First-principles data

When the reaction Ru(cyclo[CCHCHCHCH])(Cp)* → Ru(Cp)* + cyclo[CCHCHCHCH]* on Ru(10-11) is calculated with RPBE//rev-vdW-DF2, the Ea from the adsorbed reactant is 0.68 eV.

When dissociation of adsorbed CH₃CCH into CH₃CC* and H* on Si-terminated NiSi₂(111) is calculated with r2SCAN+rVV10//rev-vdW-DF2 (remark: the same calculation in rev-vdW-DF2 missed its lab check), the Ea from the adsorbed reactant is 1.55 eV and the apparent activation barrier, referenced to the gas-phase reactant is -0.45 eV.

When the reaction Mo(CH2CHCH2)(CO)* → Mo(CO)* + CH2CHCH2* on Mo(321) is calculated with r2SCAN+rVV10//rev-vdW-DF2 (remark: the same calculation in rev-vdW-DF2 missed its lab check), the Ea from the adsorbed reactant is 0.59 eV.

When the decomposition CH₂CHCH₂* → CH₂CHCH* + H* over Ni-terminated δ-Ni₂Si(100), indexed with b < a < c is calculated with r2SCAN+rVV10//rev-vdW-DF2 (remark: the same calculation in rev-vdW-DF2 missed its lab check), the Ea from the adsorbed reactant is 0.92 eV.

We ran optB88-vdW//rev-vdW-DF2 on Cu(C₂H₄)* → Cu* + C₂H₄* on the Cu(111) surface (remark: the same calculation in rev-vdW-DF2 missed its lab check) and found that its Ea from the adsorbed reactant is 0.73 eV.

We ran rev-vdW-DF2 on the surface reaction WOBr₂_ads → WOBr_ads + Br_ads on single-crystal W(110) (remark: this method missed its lab check; an earlier saddle may be higher; the top lies below the separated reactants or products) and found that its Ea from the adsorbed reactant is -0.05 eV.

We ran rev-vdW-DF2 on the reaction cyclo[CCCHCHCH]* → CCHCHCHC* on Si/Ti-terminated C54-TiSi2(131) (axes a < b < c) (remark: this method missed its lab check) and found that its Ea from the adsorbed reactant is 1.59 eV.

When the reaction Al(acac)* → Al* + acac* on Al-terminated θ-CuAl2(001) precovered with 10.9 O per nm² (1.46 nm² cell, acac: acetylacetonate) is calculated with optB88-vdW//rev-vdW-DF2 (remark: the same calculation in rev-vdW-DF2 missed its lab check on clean surfaces' barriers; the surface itself rearranges; the layer rearranges into a lower form than its reference; the layer has a lower arrangement that the search missed; the saddle has no imaginary mode on a rigid slab; counts from the reactant's rearranged layer; the top may be too high, as its layer is in a higher form than the reactant's; may include a further rebuilding of the surface; the barrier may be too low, as DFT didn't follow the whole path), the Ea from the adsorbed reactant is 2.13 eV.

We ran rev-vdW-DF2 on Al(N(CH₃)₂)(C₂H₅)(ad) → Al(C₂H₅)(ad) + N(CH₃)₂(ad) on γ-TiAl(110) (Al termination) (remark: this method missed its lab check) and found that its Ea from the adsorbed reactant is 0.72 eV.

We ran optB88-vdW//rev-vdW-DF2 on the reaction Rh(PF3)4* → Rh(PF3)3* + PF3* on Rh(111) (remark: the same calculation in rev-vdW-DF2 missed its lab check) and found that its Ea from the adsorbed reactant is 0.10 eV.

When the elementary step *PF → *F + *P on the Al/Co-terminated (110) surface of CoAl is calculated with optB88-vdW//rev-vdW-DF2 (remark: the same calculation in rev-vdW-DF2 missed its lab check; the saddle is mainly another motion than the bond's breaking), the Ea from the adsorbed reactant is 0.12 eV.

We ran optB88-vdW//rev-vdW-DF2 on the fragmentation Ta(NH)Br₅(a) → TaBr₅(a) + NH(a) on (10-11)-oriented ε-TaN with nitrogen termination (remark: the same calculation in rev-vdW-DF2 missed its lab check; only an estimate, as no saddle converged; a reactant or product has no intact minimum; further bonds break past the saddle) and found that its Ea from the adsorbed reactant is 0.57 eV.